When ordered In0.25Al0.75N (space group Pm) is calculated with PBEsol+D3(BJ), the volume is 11.5 Å³/atom.
We ran HSE06 on Zr6C (space group P-31m) and found that its volume is 21.2 Å³/atom.
We ran SOGGA11 on GaAlNP (space group P3m1) (-0.75% uniaxial strain along [11-20]) and found that its volume is 15.1 Å³/atom.
We ran HSE12+SOC on MgYCuAs2 (space group Cm) and found that its volume is 20.7 Å³/atom.